Calculated properties

Task: estimate the RPA@r2SCAN result for Ga2SbP [P-4m2, tetragonal].
Answer: ΔE_mix vs. F-43m GaP and F-43m GaSb 76.67 meV per atom

Q: What does GGA-PBEsol give for BaGaAlSe4 [P4/nbm, tetragonal]?
A: The mean clamped-ion dielectric constant is 5.997, the static refractive index n(0) averaged over directions is 2.449 and the optical anisotropy Δn (ne − no) is 0.234.

Q: What does r²SCAN give for Al5As2P3 [R3m, rhombohedral]?
A: The ΔHf is -0.69 eV atom⁻¹.

Task: estimate the GGA-PBEsol result for Mn5W [C2/m].
Answer: net spin moment 0.82 μB per atom

Task: estimate the HISS result for hexagonal close-packed nickel.
Answer: theoretical bandgap energy 0.00 eV
Experiment gives Ni (Fm-3m) a band gap of 0 eV (a metal, no gap).

Task: estimate the MACE-MPA-0 (machine-learned potential) result for Ba2PdAuP2 [P-6m2].
Answer: shear modulus (VRH average) 31.26 GPa, polycrystalline Young's modulus (Hill) 80.70 GPa, elastic constant C11 123.0 GPa, elastic constant C12 52.23 GPa, elastic constant C13 38.47 GPa and elastic constant C33 87.12 GPa

Q: What does r²SCAN give for InGa2AlAsSb3 [Cm, monoclinic]?
A: The mean atomic volume is 28.8 Å³ per atom.

Task: estimate the DFT-LDA result for MgZnHfTiN4 [P2/m, monoclinic] (remark: doubtful).
Answer: mh* (harmonic average over directions) 0.757 m0

Q: What does MACE-MPA-0 (machine-learned potential) give for SrCu3S2O2 [Amm2, orthorhombic]?
A: The ΔHf is -0.80 eV atom⁻¹.

Task: estimate the r2SCAN+D3(BJ) result for Ti3RuCd2 [P4/mmm, tetragonal].
Answer: spin polarization around the Fermi energy -1.45 % and largest local spin magnetic moment μ_spin 0.942 μB

Q: What does MS1 give for Au4Cd2Sn3BiSb2 [I-42m]?
A: The ΔHf is -0.17 eV atom⁻¹.

Q: What does sX-LDA give for Hg3ZnSe4 [I-42m]?
A: The mean atomic volume is 26.9 Å³ per atom.

Q: What does HSE06+D3(BJ) give for Sr2CuZn [R3m, rhombohedral]?
A: The theoretical bandgap energy is 0.00 eV.

Task: estimate the GGA-PBEsol result for BaRh2Ga3 [P6/mmm, hexagonal].
Answer: mean atomic volume 18.9 Å³ per atom

Task: estimate the GGA-PBEsol result for Ta5TiC3 [P3m1, trigonal] (remark: without LO-TO splitting).
Answer: highest-frequency Γ mode without LO–TO splitting 671 cm⁻¹

Q: What does GGA-PBEsol give for HfIrSn [F-43m]?
A: The K0 is 159 GPa.